Computed values

When β-Sn3N4 is calculated with HSE06@PBE, the calculated smallest direct gap is 1.306 eV. In experiments on Sn3N4 (γ, spinel, Fd-3m), the band gap is 1.55 eV.
We ran HSE on PbGeO4 (Cmmm, #65) and found that its calculated smallest direct gap is 0.416 eV.
When Mg2CdZn2O5 (Imm2, #44) is calculated with HSEsol, the calculated smallest direct gap is 2.357 eV.
When AgAuBr2 (P3m1, #156) is calculated with HSE06@PBE (remark: doubtful: the step to a band edge, which was taken from another method's bands, may not hold here), the calculated smallest direct gap is 1.278 eV.
We ran HSE on BaMgTi2O6 (Pmm2, #25) and found that its calculated smallest direct gap is 4.708 eV.
When zinc-blende SiC is calculated with GLLB-SC, the calculated smallest direct gap is 5.593 eV. Measurements on it find a smallest direct gap of 5.8 eV (3C, X5v-X1c critical point transition, assigned with band calculation, reflectivity).
We ran HSE06@PBE on KH2N (I-4, #82) (under an applied pressure of 2 GPa) and found that its calculated smallest direct gap is 3.300 eV.
When In2GaAlO6 (Cm, #8) (uniaxial ε_[010] = +2.25%, ε⊥ = 0) is calculated with HSE06@PBE, the calculated smallest direct gap is 3.586 eV.